Calculated properties

* HfTiNi$_{2}$Si$_{2}$ (R3m): MACE-MPA-0 (machine-learned potential) (remark: without LO-TO splitting) ω$_{max}$(Γ) 342 cm^-1